Simulation summary

PtIn$_3$(010) surface (Immm) / r²SCAN / surface energy γ: 0.77 J/m²